Calculated properties

Q: What does r²SCAN give for MgBiIO6 (P312)?
A: The specific isochoric heat capacity cv at T = 298 K is 0.368 J g⁻¹ K⁻¹.